First-principles data

Crystal  System  Functional  Remark  Areal density of contacts from the film's N to the electrode's Pt [per nm²]  Shortest length of contacts from the film's N to the electrode's Pt [Å]  Mean length of contacts from the film's N to the electrode's Pt [Å]  Areal density of contacts from the film's Al to the electrode's Pt [per nm²]  Shortest length of contacts from the film's Al to the electrode's Pt [Å]  Mean length of contacts from the film's Al to the electrode's Pt [Å]
a shorted capacitor of wurtzite Al0.67Sc0.33N (0001) between Pt(111) electrodes  8 cation planes thick, ordered alloy with zigzag chains of the rarer cation, fcc Pt strained to fit the film, abrupt single-domain model, with 1/3 N removed for each outermost cation at its top interface, polarized away from the top interface, at the interface that the polarization points away from  r²SCAN+rVV10  not checked against measurements  7.2  2.10  2.15  21.7  2.50  2.75